Calculated properties

| formula | symmetry | method | bulk modulus B [GPa] |
|---|---|---|---|
| 3R-AgAlO2 | - | r²SCAN | 175 |
| Zr2Cd3 | I4/mmm | r²SCAN | 85 |